Computed values

Calculations on LaY2RhPd2Al3 in Amm2 with r2SCAN yield a longest center-to-vertex distance in the La coordination polyhedron of 3.374 Å.